PBEsol gives TeSe7 (Pm-3m) a calculated bandgap of 0.00 eV.